DFT results

MgPb2SnTe4 in C2/m, No. 12 / GGA-PBEsol / average Te-site bond length (6 nearest neighbors): 3.143 Å
Sc2InAlN4 in P2/m, No. 10, +1.2% uniaxial strain along [100] / evGW0@PBEsol / theoretical band gap: 2.8 eV
Ta2TiIr in Fm-3m / r²SCAN / mass per unit volume: 15.45 g/cm3 / average nearest-neighbor distance: 2.759 Å / unit cell dimension a: 6.373 Å / average Ti-site bond length (8 nearest neighbors): 2.759 Å
AgIn2 in P4/mmm / r²SCAN-L (remark: doubtful) / average Fermi velocity: 10.47 10⁵ m/s